Calculated properties

At the GGA-PBEsol level, Ni<sub>4</sub>AgCuAl<sub>2</sub> in R-3m shows a formation energy of -0.29 eV per atom.

At the PET-MAD-S 1.6 (machine-learned potential) level, HgMg4Te5 in R3m shows a formation energy of -0.91 eV per atom.